| compound | space group | system | functional | result |
|---|---|---|---|---|
| Na2TeO4 | I-42m | - | LDA | lowest zone-center optical phonon frequency (negative if imaginary) 118.6 cm⁻¹; mean high-frequency relative permittivity 2.460; n∞ (orientational average) 1.569; Δn (ne − no) 0.013 |
| Hf2SnSSe5 | P3m1 | +1.6% [11-20] uniaxial strain | rVV10 | lowest zone-center optical phonon frequency (negative if imaginary) 17.02 cm⁻¹ |
| Nb2CN | Cmc21 | - | PBEsol | λe-ph 0.386; average distance an electron travels between collisions at 300 K 6.209 nm |
| CsCaBN2 | I-4m2 | - | RPA@r2SCAN | heat of formation -0.48 eV atom⁻¹ |